Si₂CGe(11-20) slab [R3m, No. 160], 6.9 Å thick layer by DFT (PBE) => work function 4.45 eV